Computed values

## ZrMoSi [Pnma], (010) slab, film thickness 7.0 Å
vdW-DF-C09 results
DOS near EF (about ±0.2 eV): 0.617 states/eV per atom

## V3C2 [R-3c], (0001) surface, 9.1 Å film
HSE06 hybrid DFT results
DOS near EF (about ±0.2 eV): 0.508 states/eV per atom